With WC, we obtain for a (001) slab of Fe<sub>4</sub>Co intermetallic [I4/mmm] (14.1 Å film) a magnetic moment of 2.37 μB/atom.
With PET-OMAD-S (machine-learned potential), we obtain for Ge<sub>2</sub>Si<sub>3</sub>Sn [P3m1] a minimum optical phonon frequency ω<sub>min</sub> at the Γ point (imaginary modes negative) of 46.04 cm⁻¹.